With r2SCAN+rVV10, we obtain for Ba6As2ON (P2_1/c, No. 14) a ρλ product along the least favorable axis of 65.9 ×10⁻¹⁶ Ω m².